According to r2SCAN+rVV10, wurtzite-structure AlN with 33.3% of its cation sites occupied by In (ε = -3% (biaxial), (0001) film, Al32In16N48 SQS supercell, collective wurtzite-to-wurtzite inversion via the layered-hexagonal geometry) has a VTS per cation of 24.53 Å³, a transition-state c/a ratio of 1.822 and a computed band gap Eg (at the transition state) of 1.61 eV.
At the r2SCAN meta-GGA level, an O atom (bonded to 2 In and 1 Zn; 3.45 Å from the defect) at an O vacancy holding one H (charge -1; as H on metal; the missing O was bonded to 2 In and 2 Zn; nearest metals In at 1.3 Å, In at 1.7 Å, In at 2.8 Å, Zn at 3.8 Å and Ga at 3.8 Å) in a-In–Ga–Zn–O with cation ratio In:Ga:Zn = 3:1:2 (remark: such values missed their lab check; a learned potential made the glass; metals trap two of the electrons, and in HSE06 such forms are almost never as stable as charge +1) shows a ¹⁷O quadrupole coupling constant (C_Q) of 2.79 MHz and a quadrupole asymmetry parameter η of 0.51.
According to LAK on r2SCAN geometries, Sb-doped SiGe (F-43m, 7.3×10²⁰ cm⁻³, 3.12% of Ge sites substituted) (ordered alloy, neutral dopants in a periodic supercell, undoped r2SCAN lattice parameters, without SOC) (remark: the same calculation in HSE06 missed its lab check) has a computed change in the gap between the host-like VBM and CBM on doping of -0.014 eV.
At the r2SCAN+rVV10//rev-vdW-DF2 level, BBB adsorbed on the (111) facet of NiSi2 with Si as the terminating layer (remark: the same calculation in rev-vdW-DF2 missed its lab check; the surface itself rearranges) shows a formation energy (reference species: BH3(g), H2(g)) of -0.35 eV.